First-principles data

* Rb2CaMgSb2 (P-4m2), neutral rubidium vacancy, 24-atom cell: PBEsol+D3(BJ) (remark: doubtful: the moment doesn't fit the electron count, so bands are partly filled on this k-mesh) net spin magnetisation per cell 0.679 Bohr magnetons, largest atomic spin magnetic moment 0.050 Bohr magnetons
* ordered InP0.75As0.25 (P3m1), tin substitutional on indium (site 4 of 8), 1 in 24: DFT-HSE06 (remark: doubtful: the k-mesh, or the interpolation on it, may be too coarse) net spin magnetisation per cell 0.000 Bohr magnetons, largest atomic spin magnetic moment 0.000 Bohr magnetons
* TiN3Cl3 (P-1), tellurium substitutional on chlorine (site 2 of 3), 1 in 12: r2SCAN+rVV10 net spin magnetisation per cell 1 Bohr magnetons, largest atomic spin magnetic moment 0.558 Bohr magnetons
* MoO3-II (P21/m), Ag substituting for Mo, 1 in 8: DFT-r2SCAN net spin magnetisation per cell 3 Bohr magnetons, largest atomic spin magnetic moment 1.746 Bohr magnetons